Compound, System, Method, Remark, Relative contribution of the named vibration to the band [%]
α-cristobalite SiO2(101) with 4.9 single silanols per nm², "band of the bend of OH bonded to Hf (mixed with the torsion of OH bonded to Si; one mode per cell) at the reacting site after the step Hf-O-H* + HfCl4 → Hf-O-HfCl3* + HCl (earlier: HfCl4 binds at O-H and loses Cl as HCl, then H2O replaces the grafted group's Cl with OH, releasing HCl (three times)), 1.6 nm² cell", r2SCAN+rVV10, the product may have lower forms, 66